gaseous InMe3(PMe3), name: trimethyl(trimethylphosphine)indium / binary-encounter-Bethe (BEB) theory on G0W0 levels//ωB97X-D3(BJ) (remark: not checked against measurements) / electron-impact TICS at 10 eV: 0.801 Å² / electron-impact TICS at 12 eV: 1.95 Å² / electron-impact TICS at 15 eV: 5.06 Å² / electron-impact TICS at 20 eV: 11.5 Å² / electron-impact TICS at 30 eV: 20.7 Å² / electron-impact TICS at 50 eV: 27.6 Å²
gaseous Mo(NtBu)2Br2, name: dibromobis(tert-butylimido)molybdenum / binary-encounter-Bethe (BEB) theory on G0W0 levels//ωB97X-D3(BJ) (remark: not checked against measurements) / electron-impact TICS at 10 eV: 0.278 Å² / electron-impact TICS at 12 eV: 1.93 Å² / electron-impact TICS at 15 eV: 6.76 Å² / electron-impact TICS at 20 eV: 16.2 Å² / electron-impact TICS at 30 eV: 29.2 Å² / electron-impact TICS at 50 eV: 39.1 Å²